1. tetragonal Ta4RhAl (I422): HSE06 hybrid DFT calculated VBM–CBM gap 0.0 eV
2. beta-NbPt3, at 10 gigapascals: revTPSS calculated VBM–CBM gap 0.0 eV
3. rhombohedral SrPdBr6 (R-3), ε = +2% along [1-100], all other strain components zero: mTASK calculated VBM–CBM gap 1.5 eV
4. triclinic C11H15AuCl2N2O2 (P1): PBEsol0 calculated VBM–CBM gap 3.4 eV
5. ZnHg2S2Se (C2): HSE06@PBE calculated VBM–CBM gap 1.6 eV
6. L10 TiAl, +0.5% uniaxial strain parallel to [001]: SCAN+rVV10 calculated VBM–CBM gap 0.0 eV; vs experiment: unstrained TiAl (phase not stated): band gap 0 eV (metallic, no gap)
7. rhombohedral CsSbTe2 (R3m), shear strain of +2.4% between the [0001] and [11-20] directions: DD-RSH-CAM calculated VBM–CBM gap 1.1 eV
8. rhombohedral B5P2Bi2Sb (R3m), ε_biax = -1.2% in the (11-20) plane: HISS+SOC calculated VBM–CBM gap 0.5 eV